Calculated properties

HISS run on near-interface N vacancy with incorporated F in the Si3N4/Si(001) stack, at a depth of 0.3 Å in amorphous Si3N4 from interface 1 (remark: one site in one model; the carrier is trapped on other atoms nearby; the defect moves or rebonds away from this site; includes a wider rearrangement of the stack; its depth differs with its charge; not checked against measurements) finished: binding energy E_b referenced to an isolated F atom, positive for a bound state, with the defect charge unchanged at 0 = 6.85 eV
r²SCAN run on SiO2 on Si0.5Ge0.5(001) strained to Si, Si dangling bond (backed by two Si and one Ge, a centre of the Pb family) with added F near the interface, 0.9 Å into the Si0.5Ge0.5 from interface 1 (remark: one site in one model; the site was built around H, so may be tight; a lower structure may be missing; the passivant doesn't stay bonded at the defect; the defect moves or rebonds away from this site; its rebonding leaves an atom further out short of a bond; not checked against measurements) finished: binding energy E_b referenced to an isolated F atom, positive for a bound state, with the defect charge unchanged at -1 = 3.93 eV
r²SCAN run on substitutional tin (Sn_Ga) with additional fluorine near the a-HfO2/a-InGaZnO4 heterointerface, at a depth of 2.9 Å in amorphous InGaZnO4 from interface 1 (remark: one site in one model; its depth differs with its charge; not checked against measurements) finished: detachment energy of fluorine as a free atom when the Fermi level lies at the valence band edge of amorphous InGaZnO4 = 2.42 eV, energy gain on capture of a free F atom (positive if bound), Fermi level at the centre of the a-InGaZnO4 gap = 3.18 eV, binding energy E_b referenced to an isolated F atom, positive for a bound state, for the Fermi level at the conduction band minimum of amorphous InGaZnO4 = 3.93 eV
HISS run on N dangling-bond site backed by two Si with F added, close to the Si3N4/polar-GaN interfaces, 2.7 Å into amorphous Si3N4 from interface 1 (Ga face, (0001), of GaN) (remark: one site in one model; the carrier is trapped on other atoms nearby; the site was built around H, so may be tight; a lower structure may be missing; not checked against measurements) finished: binding energy E_b referenced to an isolated F atom, positive for a bound state, with the defect charge unchanged at 0 = 2.14 eV
r²SCAN run on an O vacancy with added F near the interface of Al2O3 on In0.5Ga0.5As(110), 0.3 Å into the amorphous Al2O3 from interface 1, the upper (110) face of In0.5Ga0.5As against Al2O3 (remark: one site in one model; includes a wider rearrangement of the stack; the carrier is trapped on other atoms nearby; not checked against measurements) finished: binding energy E_b referenced to an isolated F atom, positive for a bound state, with the defect charge unchanged at +1 = 4.83 eV
HISS run on •N≡Ga2Al dangling bond with an added F, near the interface of Si3N4 on polar-face Al0.25Ga0.75N, depth 1.0 Å in the Al0.25Ga0.75N, N-polar (000-1) face against Si3N4, interface 2 (remark: one site in one model; the defect moves or rebonds away from this site; the site was built around H, so may be tight; a lower structure may be missing; the passivant doesn't stay bonded at the defect; a nearby site is lower; a lower state of another sort isn't counted; its depth differs with its charge; not checked against measurements) finished: E_bind(F) (relative to the isolated atom, ε_F at the VBM of Al0.25Ga0.75N, positive if exothermic) = 1.23 eV
HSE06 run on O dangling bond (backed by one Si) with added F near the interface of SiO2 on Si(001) (model 2), at a depth of 3.8 Å in amorphous SiO2 from interface 2 (remark: one site in one model; its depth differs with its charge; the site was built around H, so may be tight; a lower structure may be missing; the passivant doesn't stay bonded at the defect; the defect moves or rebonds away from this site; not checked against measurements) finished: binding energy E_b referenced to an isolated F atom, positive for a bound state, with the defect charge unchanged at -1 = 2.69 eV, E_b vs. free F atom (E_F = E_V of Si, positive if bound) = 2.69 eV, energy gained on binding a free fluorine atom when the Fermi level lies at silicon mid-gap = 2.69 eV, F binding energy with respect to the isolated atom, Fermi energy at the conduction-band edge of Si (positive if binding is favourable) = 2.69 eV
HISS run on O vacancy with added F near the amorphous HfO2/amorphous SiO2 interface, at a depth of 2.7 Å in amorphous HfO2 from interface 1 (remark: one site in one model; includes a wider rearrangement of the stack; a lower structure may be missing; not checked against measurements) finished: detachment energy of fluorine as a free atom when the Fermi level lies at the valence band edge of amorphous HfO2 = 2.15 eV, energy gain on capture of a free F atom (positive if bound), Fermi level at the centre of the a-HfO2 gap = 5.33 eV
HISS run on near-interface O vacancy with incorporated F in the HfSiO4/Si(001) stack, 0.4 Å into amorphous HfSiO4 from interface 1, the upper Si(001) face against HfSiO4 (remark: one site in one model; a lower structure may be missing; not checked against measurements) finished: E_b vs. free F atom (E_F = E_V of Si, positive if bound) = 6.00 eV
r²SCAN run on an O vacancy with added F near the interface of amorphous ZrO2 on amorphous SiO2, 1.2 Å into the amorphous ZrO2 from interface 1 (remark: one site in one model; the defect moves or rebonds away from this site; a lower structure may be missing; includes a wider rearrangement of the stack; its depth differs with its charge; not checked against measurements) finished: detachment energy of fluorine as a free atom when the Fermi level lies at the valence band edge of amorphous ZrO2 = 3.03 eV, energy gain on capture of a free F atom (positive if bound), Fermi level at the centre of the a-ZrO2 gap = 5.02 eV